DFT results

We ran rev-vdW-DF2//r²SCAN+rVV10 on (cyclopentadienyl)tris(dimethylamido)hafnium adsorbed on amorphous Si2N2O with 1.7 NH2, 3.4 OH and 3.4 NH per nm² (1.18 nm² cell) (remark: not checked against measurements; one patch of a glass that a learned potential made; the slab has a lower form) and found that its adsorption energy for molecular (undissociated) adsorption, negative if favorable is -0.87 eV. We ran ωB97M-V//r²SCAN+rVV10 on (tert-butyl)(dimethylamino)dimethylsilane adsorbed on amorphous HfO2 surface with an OH density of 6.7 nm⁻² (lateral cell area: 1.19 nm²) (remark: not checked against measurements; one patch of a glass that a learned potential made) and found that its adsorption energy for molecular (undissociated) adsorption, negative if favorable is -1.23 eV. When HfCl4 adsorbed on dried amorphous SiO2, with strained, exposed Si and 1.4 free OH per nm² (1.45 nm² cell) is calculated with rev-vdW-DF2//r²SCAN+rVV10 (remark: not checked against measurements; one patch of a glass that a learned potential made; the slab has a lower form), the adsorption energy for molecular (undissociated) adsorption, negative if favorable is -1.00 eV. We ran rev-vdW-DF2//r²SCAN+rVV10 on butanethiol adsorbed on bare Cu(100) surface (lateral cell area: 1.01 nm²) (remark: this method missed its lab check on desorption) and found that its adsorption energy for molecular (undissociated) adsorption, negative if favorable is -0.99 eV. When HfCl4 adsorbed on a full inhibitor layer of ethanethiol (bound by EtSH → C2H5S* + ½ H2; 6.3 per nm²), less one molecule per cell, on bare Ru(0001) surface (lateral cell area: 1.57 nm²) is calculated with optB88-vdW//r²SCAN+rVV10 (remark: not checked against measurements), the adsorption energy for molecular (undissociated) adsorption, negative if favorable is -0.37 eV. We ran r²SCAN+rVV10 on MoOF4 adsorbed on a full inhibitor layer of acetylacetone (enol) (bound by Hacac → C5H7O2* + ½ H2; 3.4 per nm²) on pristine (100) surface of TiN (lateral cell area: 1.78 nm²) (remark: not checked against measurements; its electronic state is in doubt; the adsorbed precursor is ionized, so this holds only at about one per cell) and found that its adsorption energy for molecular (undissociated) adsorption, negative if favorable is -1.86 eV. When MoO2Cl2 adsorbed on a full inhibitor layer of isopropanol (bound by iPrOH → C3H7O* + ½ H2; 3.9 per nm²) on bare Mo(110) surface (lateral cell area: 1.54 nm²) is calculated with optB88-vdW//r²SCAN+rVV10 (remark: not checked against measurements), the adsorption energy for molecular (undissociated) adsorption, negative if favorable is -1.06 eV. When Mo(C6H6)2 adsorbed on a full inhibitor layer of (dimethylamino)trimethylsilane (bound by SiMe3(NMe2) → SiC5H14N* + ½ H2; 2.0 per nm²) on bare W(110) surface (lateral cell area: 1.48 nm²) is calculated with optB88-vdW//r²SCAN+rVV10 (remark: not checked against measurements; a structure isn't fully relaxed; it binds more strongly between the inhibitors; the adsorbed precursor has a lower state, perhaps behind a barrier), the adsorption energy for molecular (undissociated) adsorption, negative if favorable is -0.67 eV. When GeCl4 adsorbed on amorphous Si3N4 surface with 4.3 NH2 nm⁻² and 4.3 NH nm⁻² (lateral cell area: 1.16 nm²) is calculated with rev-vdW-DF2//r²SCAN+rVV10 (remark: not checked against measurements; includes a surface proton's move; one patch of a glass that a learned potential made; the slab has a lower form), the adsorption energy for molecular (undissociated) adsorption, negative if favorable is -1.04 eV. We ran rev-vdW-DF2//r²SCAN+rVV10 on H2 adsorbed on amorphous TiO2 with 4.1 OH per nm², carrying the product of O-H* + MoOF4 → O-MoOF3* + HF (1.46 nm² cell) (remark: not checked against measurements; one patch of a glass that a learned potential made; the reference surface relaxed to a lower form) and found that its adsorption energy for molecular (undissociated) adsorption, negative if favorable is -0.10 eV. We ran r²SCAN+rVV10 on Mo(CO)6 adsorbed on a full inhibitor layer of 2,2,6,6-tetramethyl-3,5-heptanedione (enol) (bound by Hthd + OH* → C11H19O2* + H2O; 1.8 per nm²), less one molecule per cell, on amorphous Al2O3 surface with an OH density of 7.2 nm⁻² (lateral cell area: 1.11 nm²) (remark: not checked against measurements; one patch of a glass that a learned potential made; the slab has a lower form) and found that its adsorption energy for molecular (undissociated) adsorption, negative if favorable is -0.75 eV. When bis(2,4-dimethylpentadienyl)ruthenium adsorbed on Si(100)-(2×1), with one H on each dimer atom (1.18 nm² cell) is calculated with HSE06-D3(BJ)//r²SCAN+rVV10 (remark: not checked against measurements; crowded by its periodic images), the adsorption energy for molecular (undissociated) adsorption, negative if favorable is -0.72 eV. We ran rev-vdW-DF2//r²SCAN+rVV10 on MoCl5 adsorbed on a full inhibitor layer of pyridine (bound by pyridine → C5H4N* + H*; 3.8 per nm²) on bare C54-TiSi2(001) (1.57 nm² cell) (remark: not checked against measurements; the slab has a lower form) and found that its adsorption energy for molecular (undissociated) adsorption, negative if favorable is -2.24 eV. When RuO4 adsorbed on pristine NiSi(010) in the Pnma setting, where b is the smallest lattice parameter (lateral cell area: 1.13 nm²) is calculated with optB88-vdW//r²SCAN+rVV10 (remark: not checked against measurements; the adsorbed molecule has a nearly broken bond; the slab has a lower form), the adsorption energy for molecular (undissociated) adsorption, negative if favorable is -6.86 eV. When tricarbonyl(2,3-dimethylbutadiene)ruthenium adsorbed on hydroxylated monoclinic ZrO2(-111) facet bearing 4.5 bridging OH groups per square nanometer (lateral cell area: 1.33 nm²) is calculated with rev-vdW-DF2//r²SCAN+rVV10 (remark: not checked against measurements), the adsorption energy for molecular (undissociated) adsorption, negative if favorable is -0.74 eV. We ran optB88-vdW//r²SCAN+rVV10 on PCl3 adsorbed on adsorbate-free Si0.5Ge0.5(100) with p(2×2) dimer buckling (lateral cell area: 1.22 nm²) (remark: not checked against measurements; one random arrangement of the alloy) and found that its adsorption energy for molecular (undissociated) adsorption, negative if favorable is -0.93 eV.